{"compound": "WNbS2Te2", "space_group": "P3m1, #156", "method": "LDA", "remark": "doubtful: the average over energy may be far from the value at the Fermi level itself, and can even change the other way", "DOS within ~0.4 eV of EF [states/eV per atom]": 0.454}
{"compound": "AlGa3N2As2", "space_group": "P3m1, #156", "system": "Sn_Al center, 1 in 4", "method": "GGA-PBE", "DOS within ~0.4 eV of EF [states/eV per atom]": 0.133}